Simulation summary

Q: What does PBE0-D3(BJ) give for the gas-phase reaction Ta(NEt2)5 → TaH(NEt2)4 + EtN=CHMe (remark: not checked against measurements)?
A: The 298 K reaction enthalpy is 121.1 kJ/mol and the reaction entropy change at 298 K, 1 bar is 227 J/(mol K).

Q: What does r²SCAN-D4//PBE0-D3(BJ) give for the gas-phase reaction BiPh3 + H2O → BiPh2(OH) + C6H6 (remark: not checked against measurements)?
A: The 298 K reaction enthalpy is -31.8 kJ/mol.

Task: estimate the r²SCAN-D4//PBE0-D3(BJ) result for the gas-phase reaction Ga(NEt2)3 → GaH(NEt2)2 + EtN=CHMe (remark: not checked against measurements).
Answer: 298 K reaction enthalpy 89.9 kJ/mol

Q: What does PBE0-D3(BJ) give for the gas-phase reaction Co(acac)3 → Co(acac)2 + acac (acac: acetylacetonate) (remark: not checked against measurements)?
A: The ΔHr(T = 298 K) is 153.3 kJ/mol and the ΔS at 298 K and 1 bar is 259 J/(mol K).

Q: What does CCSD(T)//ωB97X-D3(BJ) give for the vapor-phase ligand metathesis of MoI4 with Al(CH3)3 giving Mo(CH3)I3 and Al(CH3)2I (remark: not checked against measurements)?
A: The ΔHr(T = 298 K) is -24.1 kJ/mol.

Task: estimate the r²SCAN-D4//PBE0-D3(BJ) result for the gas-phase reaction CH3C(CH2)NC(CH3)NC(CH3)CH3 → CH3C(CH2)NCCH3 + CH3C(CH3)N (remark: not checked against measurements).
Answer: ΔHr(T = 298 K) 308.6 kJ/mol

Q: What does PW6B95-D3(BJ)//ωB97X-D3(BJ) give for the gas-phase reaction CH3C(O)OH + Si(OH)3(Si(OH)3) → SiH(OH)3 + Si(OH)3(OC(O)(CH3)) (second reactant: a molecular model of an oxygen vacancy, which is an Si-Si bond; surface modeled: silica) (remark: not checked against measurements)?
A: The ΔHr(T = 298 K) is -130.3 kJ/mol.

Q: What does PBE0-D3(BJ) give for the gas-phase reaction InMe2(OMe) → InHMe2 + HCHO (remark: not checked against measurements)?
A: The 298 K reaction enthalpy is 134.8 kJ/mol and the reaction entropy change at 298 K, 1 bar is 148 J/(mol K).

Task: estimate the CCSD(T)//PBE0-D3(BJ) result for the gas-phase reaction Si(nPr)(OMe)3 + NH3 → Si(NH2)(OMe)3 + C3H8.
Answer: 298 K reaction enthalpy -66.9 kJ/mol

Task: estimate the ωB97M-V//PBE0-D3(BJ) result for the gas-phase reaction IrCl(CO)2 + SiH4 → IrH(CO)2 + SiH3Cl (remark: not checked against measurements).
Answer: 298 K reaction enthalpy 27.2 kJ/mol, reaction Gibbs free energy at 298 K and 1 bar 20 kJ/mol, reaction Gibbs free energy at 500 K and 1 bar 15 kJ/mol and reaction Gibbs free energy at 700 K and 1 bar 9 kJ/mol

Task: estimate the ωB97M-V//PBE0-D3(BJ) result for the gas-phase reaction TaI5 + NH3 → TaI4(NH2) + HI (remark: not checked against measurements).
Answer: 298 K reaction enthalpy 3.3 kJ/mol, reaction Gibbs free energy at 298 K and 1 bar 1 kJ/mol, reaction Gibbs free energy at 500 K and 1 bar -2 kJ/mol and reaction Gibbs free energy at 700 K and 1 bar -6 kJ/mol

Q: What does ωB97M-V//ωB97X-D3(BJ) give for the gas-phase reaction SiCl(CH3)3 + Si(OH)2(OSiH3)2 → Si(CH3)3(OSi(OH)(OSiH3)2) + HCl (second reactant: a molecular model of a geminal silanol; surface modeled: silica) (remark: not checked against measurements)?
A: The ΔHr(T = 298 K) is -19.0 kJ/mol, the Gibbs free energy change for the reaction at 100 °C and 1 bar is -8.1 kJ/mol, the Gibbs free energy change for the reaction at 200 °C and 1 bar is -4.0 kJ/mol, the Gibbs free energy change for the reaction at 300 °C and 1 bar is 0.3 kJ/mol and the Gibbs free energy change for the reaction at 400 °C and 1 bar is 4.7 kJ/mol.

Task: estimate the r²SCAN-D4//PBE0-D3(BJ) result for the gas-phase reaction La(dmap)3 + H2O → La(OH)(dmap)2 + Hdmap (dmap: 1-dimethylamino-2-propoxo) (remark: not checked against measurements).
Answer: 298 K reaction enthalpy 44.9 kJ/mol

Task: estimate the ωB97M-V//PBE0-D3(BJ) result for the gas-phase reaction Te(NEt2)2 → Te(NHEt)(NEt2) + C2H4 (remark: not checked against measurements).
Answer: 298 K reaction enthalpy 74.9 kJ/mol, reaction Gibbs free energy at 298 K and 1 bar 24 kJ/mol, reaction Gibbs free energy at 500 K and 1 bar -12 kJ/mol and reaction Gibbs free energy at 700 K and 1 bar -47 kJ/mol

Q: What does r²SCAN-D4//PBE0-D3(BJ) give for the gas-phase reaction RhCl(PF3)2 + SiH4 → RhH(PF3)2 + SiH3Cl (remark: not checked against measurements)?
A: The 298 K reaction enthalpy is 26.2 kJ/mol.

Task: estimate the PBE0-D3(BJ) result for the gas-phase reaction Ir(Me-amd)3 + H2O → Ir(OH)(Me-amd)2 + HMe-amd (Me-amd: N,N'-dimethylacetamidinato) (remark: not checked against measurements).
Answer: 298 K reaction enthalpy 116.8 kJ/mol and reaction entropy change at 298 K, 1 bar 8 J/(mol K)

Q: What does r²SCAN+rVV10//PBE0-D3(BJ) give for the gas-phase reaction Ir(Me-amd)(CO)2 → Ir(Me-amd)(CO) + CO (Me-amd: N,N'-dimethylacetamidinate) (remark: not checked against measurements)?
A: The ΔHr(T = 298 K) is 301.1 kJ/mol.

Task: estimate the rev-vdW-DF2//PBE0-D3(BJ) result for the gas-phase reaction SiF2I2 → SiF2 + I2 (remark: not checked against measurements).
Answer: ΔHr(T = 298 K) 248.8 kJ/mol

Task: estimate the ωB97M(2)//PBE0-D3(BJ) result for the gas-phase reaction Al(CH3CH(CH2)CH3)2(CH2CHCH2) → Al(CH3CH(CH2)CH3)(CH2CHCH2)(CH3) + CH3CHCH2 (remark: not checked against measurements).
Answer: ΔHr(T = 298 K) 78.0 kJ/mol

Q: What does ωB97M-V//ωB97X-D3(BJ) give for the insertion RhCl(CO)2(g) + SiH2(g) → Rh(SiH2Cl)(CO)2(g) (remark: this method missed its lab check on transition metals' reaction enthalpies; the bond is only partly broken in the product)?
A: The ΔHr(T = 298 K) is -301.9 kJ/mol, the Gibbs free energy change for the reaction at 100 °C and 1 bar is -240.2 kJ/mol, the Gibbs free energy change for the reaction at 200 °C and 1 bar is -223.2 kJ/mol, the Gibbs free energy change for the reaction at 300 °C and 1 bar is -206.4 kJ/mol and the Gibbs free energy change for the reaction at 400 °C and 1 bar is -189.6 kJ/mol.

Q: What does ωB97M-V//PBE0-D3(BJ) give for the gas-phase reaction Ta(NEtMe)5 + NH3 → Ta(NH2)(NEtMe)4 + HNEtMe (remark: not checked against measurements)?
A: The 298 K reaction enthalpy is -5.2 kJ/mol, the reaction Gibbs free energy at 298 K and 1 bar is -22 kJ/mol, the reaction Gibbs free energy at 500 K and 1 bar is -32 kJ/mol and the reaction Gibbs free energy at 700 K and 1 bar is -43 kJ/mol.

Task: estimate the optB88-vdW//PBE0-D3(BJ) result for the gas-phase reaction RuOF → RuO + F (remark: not checked against measurements; a ground state's spin is unsure; spin-orbit coupling is treated only roughly).
Answer: ΔHr(T = 298 K) 503.1 kJ/mol

Task: estimate the PW6B95-D3(BJ)//ωB97X-D3(BJ) result for the gas-phase silylation reaction HfCl4 + SiHCl3 → Hf(SiCl3)Cl3 + HCl (remark: not checked against measurements).
Answer: ΔHr(T = 298 K) 185.3 kJ/mol

Task: estimate the PBE0-D3(BJ) result for the gas-phase reaction GeEt4 + H2S → GeEt3(SH) + C2H6 (remark: not checked against measurements).
Answer: 298 K reaction enthalpy -77.7 kJ/mol and reaction entropy change at 298 K, 1 bar 12 J/(mol K)